Calculated properties

* CrRe3Fe2Al2 (space group No. 69): GGA-PBEsol (remark: doubtful: the cell and its end members may not have kept one structure) energy of mixing from Cr2FeAl and Re2FeAl in the Pmmm structure -1.841 meV/atom
* CrReFeAl (space group No. 47): GGA-PBEsol (remark: doubtful: the cell and its end members may not have kept one structure) energy of mixing from Cr2FeAl and Re2FeAl in the Pmmm structure -5.401 meV/atom